compound  symmetry  method  result
Mg3TiRh4  R-3m  r2SCAN  plasma frequency 5.20 eV; rms electron group velocity at E_F 6.11 ×10⁵ m/s; ρλ 11.5 ×10⁻¹⁶ Ω m²; minimum plasma frequency 4.94 eV; maximum plasma energy ħω_p 5.33 eV; resistivity–mean free path product along the best axis 11.0 ×10⁻¹⁶ Ω m²
Mg3GaN  Pm-3m  r2SCAN  wavelength of the dip in reflectivity 420 nm; reflectance at the dip 27 %